First-principles data

- Si$_{0.5}$Ge$_{0.5}$(100) with OH on each dimer's Si and H on its Ge, on alternate sides of the row, reaction O-[C3H9Si]* + HfCl4 → O-HfCl3* + [C3H9Si]Cl at a full inhibitor layer of (dimethylamino)trimethylsilane (bound by SiMe3(NMe2) + H* → SiC3H9* + C2H7N; 3.3 per nm²), less one molecule per cell,, 1.22 nm² cell, gas at 10 Pa: transition-state theory on HSE06-D3(BJ)//r2SCAN+rVV10 (remark: not checked against measurements; one random arrangement of the alloy; with estimated vibrations) log10[k(250 °C)/s⁻¹] for the adsorbed precursor state reacting -9.3
- clean (110) facet of W, reaction Hf(NMe2)4 → C8H23HfN4* + H* (by C-H scission; Hf(NMe2)4 = tetrakis(dimethylamido)hafnium) at a full inhibitor layer of butyltrihydroxysilane (bound by Si(nBu)(OH)3 → SiC4H11O3* + ½ H2; 5.4 per nm²), less one molecule per cell,, 1.48 nm² cell, gas at 10 Pa: transition-state theory on optB88-vdW//r2SCAN+rVV10 (remark: not checked against measurements; from a constrained structure, not a true saddle; the reference layer relaxed to a lower form; with estimated vibrations) log10[k(250 °C)/s⁻¹] for the adsorbed precursor state reacting -41.7
- clean (111) facet of Cu, reaction RuO4 → RuO3* + O* at a full inhibitor layer of butanethiol (bound by BuSH → C4H9S* + ½ H2; 6.1 per nm²), 1.48 nm² cell, gas at 10 Pa: transition-state theory on optB88-vdW//r2SCAN+rVV10 (remark: not checked against measurements; from a constrained structure, not a true saddle; the adsorbed precursor is ionized, so this holds only at about one per cell; the inhibitors move aside, over an unknown barrier; the top may be a constrained point on the way into the layer; the top of the way in, as none of the reaction's own was located; with estimated vibrations) log10[k(250 °C)/s⁻¹] for the adsorbed precursor state reacting -1.7
- methylated amorphous SiO2 (a model of SiOCH), with 2.8 Si-CH3 and 1.4 OH per nm², reaction O-H* + Si(nBu)(OH)3 → O-Si(nBu)(OH)2* + H2O (Si(nBu)(OH)3 = butyltrihydroxysilane), 1.45 nm² cell, gas at 10 Pa: transition-state theory on ωB97M-V//r2SCAN+rVV10 (remark: r2SCAN+rVV10 missed its lab check on sticking probabilities; one patch of a glass that a learned potential made; the slab may have a lower form) log10[k(250 °C)/s⁻¹] for the adsorbed precursor state reacting -1.9